First-principles data

At the r²SCAN+SOC level, Ti3TaW4 in Cmm2 shows a N(E) within ~0.2 eV of EF of 1.122 states/eV per atom.
At the DFT-r2SCAN level, an aluminum atom occupying a zinc lattice site (8-fold site) in tetragonal Zn4CoSc5 in P4/mmm (site fraction 1/16) (remark: doubtful) shows a cell spin magnetic moment of 2.201 μB.
According to DFT-r2SCAN, the (100) tetragonal NbVO4 surface in P-421m (film 9.4 angstroms in thickness) has a maximum site-projected spin moment of 1.849 μB.
At the DFT-PBEsol level, orthorhombic CuCr2V6Ti6 in Fmmm shows a N(E) within ~0.4 eV of EF of 1.458 states/eV per atom, a degree of spin polarisation around EF of -7.56 %, a highest Gamma-point phonon wavenumber of the calculated cell of 264.0 1/cm and a maximum site-projected spin moment of 0.568 μB.
At the DFT-PBEsol level, a neutral yttrium monovacancy (next to 3 S and 3 Se) in rhombohedral Y8CSe3S4 in R-3m (32-atom supercell) shows a N(E) within ~0.4 eV of EF of 0.333 states/eV per atom.
According to DFT-HSE06, hexagonal Co3Rh in P63/mmc (remark: doubtful: the cells may be in different spin or electronic states, so their differences needn't come from the stated change) has a N(E) within ~0.2 eV of EF of 0.508 states/eV per atom, a degree of spin polarisation around EF of -55.57 % and a maximum site-projected spin moment of 2.152 μB.
According to optB88-vdW, a (10-10) film of Mn2Fe3Al4 (about 14 Å thick (on the ordered crystal's own axes), with In for the outermost Al) has a N(E) within ~0.2 eV of EF of 0.883 states/eV per atom, a degree of spin polarisation around EF of -28.04 % and a maximum site-projected spin moment of 3.290 μB.
At the PBEsol+DMFT level, a (110) thin film of NiTiGe (thickness: approx. 8 Å, indexing: ordered cell, substitution: Si for outermost Ge) shows a largest paramagnetic-state d-shell local moment at long times of 0.234 μB and a largest instantaneous d-shell moment m_inst of 1.655 μB.
At the AM05 level, Si substituting for Al in Au2Zn2Al in P2/c (1 in 6) shows a N(E) within ~0.4 eV of EF of 0.278 states/eV per atom.
According to TM, a boron atom occupying a phosphorus lattice site (site 2 of 2) in orthorhombic CdP2 (site fraction 1/16) (remark: doubtful: it includes the strain energy of another functional's geometry) has a substitution energy E_sub of 1.78 eV.
According to SG4, Ti5Re3 in Pmm2 has a N(E) within ~0.4 eV of EF of 1.189 states/eV per atom.
According to r²SCAN+D3(BJ)-ATM, the (11-20) surface of V4AgGaC2 in P-6m2 (7.2 Å film) has a work function Φ of 3.76 eV.
At the DFT-PBEsol level, a titanium atom occupying a tungsten lattice site (site 2 of 4) in triclinic Ni3W4 in P1 (site fraction 1/16) shows a cell parameter a of 2.640 angstrom, a length of lattice vector b of 5.981 angstrom, a lattice parameter c of 6.620 angstrom, a ⟨dNN⟩ (dopant site, 12-fold coordination) of 2.685 angstrom and a change in average atomic volume of -0.107 %.
According to DFT-r2SCAN, a neutral tantalum self-interstitial in hexagonal Ta2CSi in P63/mmc (32-atom supercell, elemental reference states) has an E_form of 2.65 eV.
At the HISS+SOC level, a sheet of SnPtS2Se2 (remark: doubtful: the step to a band edge, which was taken from another method's bands, may not hold here) shows a calculated largest eigenvalue gap in the neighborhood of the Fermi level of 1.829 eV and a calculated energy gap between occupied and unoccupied states of 1.829 eV.
At the DFT-HSE06 level, Sn substituting for Al in Sc3InAl2N6 in Pmmm (1 in 8) (remark: doubtful: it includes the strain energy of another functional's geometry) shows a substitution energy E_sub of 4.00 eV.